DFT results

Calculations on the etch step (*O)2SiF2 + CF3(g) → (*O)SiF2(CF3) + *O• (CF3• breaking the Si-O back bond, from the Si side) on amorphous SiO2 with 4.1 F per nm² (at a site with one Si that starts bonded to F at 1.56, F at 1.58, O at 1.60 and O at 1.61 Å, whose 1.61 Å bond breaks, 1.45 nm² cell) with HSE06-D3(BJ)//r²SCAN+rVV10 with a ωB97M-V cluster correction (remark: not checked against measurements; one patch of a glass that a learned potential made; one site of one small amorphous model; the surface is metastable, as it has a lower form) yield an initial-state adsorption energy E<sub>ad</sub> (negative for binding) of -0.22 eV.
Calculations on the etch step (*O)2(*SiCl)SiCl + Cl(g) → (*O)(*SiCl)SiCl2 + *O• (Cl• breaking the Si-O back bond, from the Si side; O inserted in two of its back bonds) on Si(100)-(2×1) slab fully Cl-capped at the dimers, one Cl per dimer atom (1.18 nm² cell) with r²SCAN+rVV10 (remark: not checked against measurements; without the halogen atom's spin-orbit coupling) yield a binding energy of the reactant on the surface before reaction (negative if bound) of -0.31 eV.